Simulation summary

Compound  Case  Functional  Remark  Result
(110) face of tungsten with a half monolayer of atomic oxygen adsorbed in threefold hollow positions (2×1 periodicity)  reaction [C4H9S]* + HfCl4 → Cl* + [C4H9S]HfCl3* at a full inhibitor layer of butanethiol (bound by BuSH → C4H9S* + ½ H2; 5.3 per nm²), less one molecule per cell,, at a gas pressure of 10 Pa, in a 1.70 nm² simulation cell  transition-state theory on optB88-vdW//r2SCAN+rVV10  not checked against measurements; from a constrained structure, not a true saddle; the reference layer relaxed to a lower form; the top may be a constrained point on the way into the layer; with estimated vibrations  Arrhenius activation energy of the reaction from the adsorbed state (250 °C) 1.33 eV; log10 of the rate constant of the reaction from the adsorbed state in s⁻¹ (250 °C) -0.1; log10 of the reverse rate constant in s⁻¹ (250 °C) -0.4; log10 of the forward rate per site in s⁻¹, ignoring the reverse reaction (250 °C) -7.1
clean TiN(100)  reaction [C4H10N]* + Mo(CO)6 → [C4H10N]Mo(CO)5* + CO at a full inhibitor layer of butylamine (bound by BuNH2 → C4H10N* + ½ H2; 5.6 per nm²), less one molecule per cell,, at a gas pressure of 10 Pa, in a 1.78 nm² simulation cell  transition-state theory on r2SCAN+rVV10  not checked against measurements; from a constrained structure, not a true saddle; with estimated vibrations  Arrhenius activation energy of the reaction from the adsorbed state (250 °C) 1.78 eV; log10 of the prefactor of the reaction from the adsorbed state in s⁻¹ (250 °C) 13.1; log10 of the rate constant of the reaction from the adsorbed state in s⁻¹ (250 °C) -4.0; log10 of the reverse rate constant in s⁻¹ (250 °C) 3.7; log10 of the reaction probability per collision (250 °C) -18.3
a-HfO2 with a surface OH coverage of 6.7 per nm²  reaction Hf(NEtMe)4 → HfC12H32N4(H)* (in which the surface's O-H bond parts, with what it took from the surface in brackets; Hf(NEtMe)4 = tetrakis(ethylmethylamido)hafnium) at a full inhibitor layer of trimethoxy(propyl)silane (bound by Si(nPr)(OMe)3 + H* → SiC5H13O2* + CH4O; 2.5 per nm²), less one molecule per cell,, at a gas pressure of 10 Pa, in a 1.19 nm² simulation cell  transition-state theory on rev-vdW-DF2//r2SCAN+rVV10  not checked against measurements; crowded by its periodic images; one patch of a glass that a learned potential made; the product can fall back, so it assumes a further step that takes 1 s; with estimated vibrations  log10 of the net rate per site in s⁻¹, ignoring competing reactions (150 °C) -13.6; log10 of the net rate per site in s⁻¹, ignoring competing reactions (250 °C) -14.5; log10 of the net rate per site in s⁻¹, ignoring competing reactions (350 °C) -15.1
a-SiO2 with a surface OH coverage of 4.1 per nm²  reaction O-H* + HfCl4 → O-HfCl3* + HCl at a full inhibitor layer of phenol (bound by phenol + OH* → C6H5O* + H2O; 4.1 per nm²), less one molecule per cell,, lateral cell area: 1.45 nm²  r2SCAN+rVV10  one patch of a glass that a learned potential made; the slab has a lower form  Bader charge of the reacting O atom at the transition state -1.50 e; Bader charge of the reacting H atom at the transition state 0.47 e; Bader charge of the reacting Hf atom at the transition state 2.53 e; Bader charge of the reacting Cl atom at the transition state -0.50 e
clean (111) surface of copper  reaction [C5H7O2]* + Ru(PhEt)(Et-chd) → [C5H7O2]Ru(PhEt)* + Et-chd (Ru(PhEt)(Et-chd) = (1-ethyl-1,4-cyclohexadiene)(ethylbenzene)ruthenium) at a full inhibitor layer of acetylacetone (enol) (bound by Hacac → C5H7O2* + ½ H2; 2.7 per nm²), less one molecule per cell,, lateral cell area: 1.48 nm²  rev-vdW-DF2//r2SCAN+rVV10  not checked against measurements  reaction energy (from the separated reactants to the separated products) -0.17 eV
clean (10-10) surface of ruthenium  reaction MoCl5 → MoCl4* + Cl* at a full inhibitor layer of (dimethylamino)trimethylsilane (bound by SiMe3(NMe2) → SiC5H14N* + ½ H2; 2.2 per nm²), less one molecule per cell,, at a gas pressure of 10 Pa, in a 0.92 nm² simulation cell  transition-state theory on r2SCAN+rVV10  not checked against measurements; r2SCAN+rVV10's magnetism here may be an artefact; the product can fall back, so it assumes a further step that takes 1 s; with estimated vibrations  log10 of the net rate per site in s⁻¹, ignoring competing reactions (250 °C) 2.2; log10 of the net rate per site in s⁻¹, ignoring competing reactions (400 °C) 1.8; log10 of the net rate per site in s⁻¹, ignoring competing reactions (550 °C) 1.5
amorphous Si3N4 with 4.3 NH2 and 4.3 NH per nm²  reaction N-H* + Ir(acac)3 → N-Ir(acac)2* + Hacac (Ir(acac)3 = tris(acetylacetonato)iridium), 2.33 nm² cell  ωB97M-V//r2SCAN+rVV10  r2SCAN+rVV10 missed its lab check on barriers; its edge-sharing tetrahedra may be unusually reactive; one patch of a glass that a learned potential made; the slab has a lower form  activation barrier (from the adsorbed state) 1.75 eV; transition-state energy (relative to the separated reactants) 0.57 eV
2×1 reconstruction of Si(100) with one NH2 and one H coadsorbed on each dimer and NH2 at the same end of every dimer in a row  reaction N-H* + Hf(NMe2)4 → N-Hf(NMe2)3* + HNMe2 (Hf(NMe2)4 = tetrakis(dimethylamido)hafnium) at a full inhibitor layer of butanethiol (bound by BuSH + NH2* → C4H9S* + NH3; 3.4 per nm²), less one molecule per cell,, at a gas pressure of 10 Pa, in a 1.18 nm² simulation cell  transition-state theory on HSE06-D3(BJ)//r2SCAN+rVV10  not checked against measurements; an unconfirmed saddle; the separated products may be too high; with estimated vibrations  log10 of the net rate per site in s⁻¹, ignoring competing reactions (150 °C) -7.7; log10 of the net rate per site in s⁻¹, ignoring competing reactions (250 °C) -7.5; log10 of the net rate per site in s⁻¹, ignoring competing reactions (350 °C) -7.3